Formula, Space group, System, Theory, Remark, Formation energy with Fermi level in mid gap [eV]
Ba₂MgGa₂P₄ (barium magnesium gallium phosphide), No. 12, "Li_Mg, under the most favorable growth conditions for the defect", r²SCAN with HSE06 band edges, -, 0.14
K2TeI6, P21/c, "K vacancy, in equilibrium with the phases into which the crystal would decompose", r²SCAN+rVV10 with HSE06 band edges, further charges may be stable, 0.54
CuHgSeBr, Pmma, "Hg on Cu's site, in equilibrium with the phases into which the crystal would decompose", r²SCAN+rVV10 with HSE06 band edges, further charges may be stable, 0.59
Al₂Si₂O₇, No. 15, "F_O, at (0.21, 0.42, 0.11), Wyckoff 8f, defect E_form minimized over allowed chemical potentials", r²SCAN with HSE06 band edges, -, 0.69
dehydroxylated pyrophyllite (Al₂Si₄O₁₁), -, "Hᵢ, under the most favorable growth conditions for the defect", r²SCAN+rVV10 with HSE06 band edges, -, 1.15
zincite (zinc oxide), -, "Oᵢ, under the most favorable growth conditions for the defect", r²SCAN with HSE06 band edges, further charges may be stable, 2.96
beta-B2O3, Cmc21, "Ge on B's site, in the growth that favours it most", r²SCAN with HSE06 band edges, further charges may be stable, 3.77
Cu₃In₂GaSe₆ (copper indium gallium selenide), No. 5, "Mg_Ga, under the most favorable growth conditions for the defect", r²SCAN with HSE06 band edges, -, 0.26
BiTa₇O₁₉ (bismuth tantalum oxide), No. 188, "Ti_Ta, 12l site at (0.03, 0.33, 0.16), under the defect's most favorable growth conditions", r²SCAN with HSE06 band edges, -, 0.46
type-II clathrate germanium, -, "Si_Ge, 8a site (0.12, 0.12, 0.12), most favorable growth conditions for the defect", r²SCAN with HSE06 band edges, -, 0.03
Zn₃BeTe₄ (zinc beryllium telluride), No. 121, "Al_Be, under the most favorable growth conditions for the defect", r²SCAN+rVV10 with HSE06 band edges, -, 0.55
Al₇Sr₆O₁₆F, No. 122, "Hᵢ, under the most favorable growth conditions for the defect", r²SCAN with HSE06 band edges, -, 0.47
Mg₂HgS₃ (magnesium mercury sulfide), No. 43, "La_Hg, under the most favorable growth conditions for the defect", r²SCAN with HSE06 band edges, -, 1.09
AgCuIn₂S₄ (silver copper indium sulfide), No. 121, "Mg_In, under the most favorable growth conditions for the defect", r²SCAN with HSE06 band edges, -, 0.46
nowackiite (Zn₃Cu₆As₄S₁₂), -, "V_S, 9b site (0.19, 0.13, 0.75), under growth conditions most favorable to the defect", r²SCAN with HSE06 band edges, further charges may be stable, 1.91
BiSe2, C2/m, "S on Se's site, site 4i at 0.35 0 0.39, in the growth that favours it most", r²SCAN+rVV10 with HSE06 band edges, -, 0.02
K₂GeSe₃, No. 2, "Sb_Ge, under the most favorable growth conditions for the defect", r²SCAN+rVV10 with HSE06 band edges, -, 0.81
InAlN₂ (indium aluminum nitride), No. 33, "Mg_In, at the chemical potentials of the host's decomposition phases", r²SCAN with HSE06 band edges, further charges may be stable, 1.00
A-type Y2O3, P-3m1, "S on O's site, site 1a at 0 0 0, in the growth that favours it most", r²SCAN with HSE06 band edges, further charges may be stable, 1.29
CuBS2, I-42d, "Cr on Cu's site, in the growth that favours it most", r²SCAN with HSE06 band edges, -, 2.23
Ga₃AlSb₄ (gallium aluminum antimonide), No. 215, "Sb_Al, under the most favorable growth conditions for the defect", r²SCAN+rVV10 with HSE06 band edges, -, 1.59
AgIn₅Se₈ (silver indium selenide), No. 111, "Ag_In, 1b site (0.5, 0.5, 0.5), under growth conditions most favorable to the defect", r²SCAN+rVV10 with HSE06 band edges, further charges may be stable, 0.71
BaGa2As2, P21/c, "S on As's site, site 4e at 0.29 0.11 0.97, in the growth that favours it most", r²SCAN+rVV10 with HSE06 band edges, further charges may be stable, 1.32
anti-bixbyite magnesium arsenide, -, "Zn_Mg, under the most favorable growth conditions for the defect", r²SCAN with HSE06 band edges, -, 0.21